First-principles data

zirconium nickel silicide (ZrNiSi) [#62] by r²SCAN → mismatch between the occupied Ni d states and those of Pd 0.57 eV
actinium protactinium oxide (AcPaO₄) [#227] by r²SCAN → crystal density 9.71 g/cm^3, energy relative to the most stable decomposition products 33 meV per atom, cohesion energy 7.43 eV per atom
CrVSiO₅ [#15] by r²SCAN+U → total magnetic moment per atom 0.0 μB per atom
MnCrTeI [#164] by r²SCAN+rVV10 → enthalpy of formation -0.4 eV per atom
Fe₃Rh intermetallic [#221] by r²SCAN → enthalpy of formation -0.2 eV per atom
Fe4B6O13 [P1] by r²SCAN+U → shear modulus G 36 GPa, Young's modulus 94 GPa
beryllium indium sulfide (BeIn₂S₄) [#227] by r²SCANh → total magnetic moment per atom 0.0 μB per atom
TmPtTl intermetallic [#189] by GGA-PBE → V/N 22 Å³/atom